Calculated properties

- ScAsO4 in Cmmm: PET-OMAD-S (machine-learned potential) (remark: without LO-TO splitting) top zone-centre optical mode 778 cm⁻¹